Simulation summary

Q: What does DFT-PBE give for Ce2HfO6 (P-3m1) (remark: doubtful)?
A: The effective mass of electrons is 4.43 m0.

Task: estimate the DFT-PBEsol result for La2YAl3O9 (P4/mmm) (+1.5% biaxial strain in the (001) plane, other dimensions held).
Answer: effective mass of electrons 0.52 m0